{"formula": "Pd_5 adsorbed on TMS-functionalized α-cristobalite SiO2(101) (2.4 O-TMS and 2.4 OH groups per nm²)", "case": "most stable structure located, not reacted with the substrate", "xc": "DFT-PBEsol", "remark": "the same calculation in r2SCAN+rVV10 missed its lab check; may include a change of the surface itself; an atom lies within the surface; rests on an intact structure that is metastable against reacting with the surface; the program warned about an electronic state; a cluster reacted with the surface in this method; the flat form isn't level", "energy gain per atom on clustering of isolated adatoms (positive if clustering is favorable) [eV]": 0.48, "energy cost of splitting off one atom as an isolated adatom [eV]": 0.85, "fragmentation energy into adsorbed clusters of 3 and 2 atoms [eV]": 1.63}
{"formula": "a 3-atom Sb cluster on bare θ-TaN(0001), ending in Ta", "case": "lowest form found, unreacted with the surface", "xc": "DFT-PBEsol", "remark": "the same calculation in r2SCAN+rVV10 missed its lab check", "energy gain per atom on clustering of isolated adatoms (positive if clustering is favorable) [eV]": -0.11, "energy cost of splitting off one atom as an isolated adatom [eV]": 0.03, "cohesive energy per atom of the adsorbed cluster, including its bonding to the surface, vs. free atoms (positive = bound) [eV]": 5.19}
{"formula": "3-atom Co nanocluster on OH- and H-functionalized Si(100)-(2×1) (one of each per dimer, all OH along one edge of the row)", "case": "lowest-energy configuration found, surface reaction allowed", "xc": "r²SCAN+rVV10", "remark": "this method missed its lab check; an atom lies within the surface; may include a change of the surface itself; the lowest form lies wholly beneath the top layer; it reacts with the surface, and a lower structure may well be missing", "energy gain per atom on clustering of isolated adatoms (positive if clustering is favorable) [eV]": -0.03}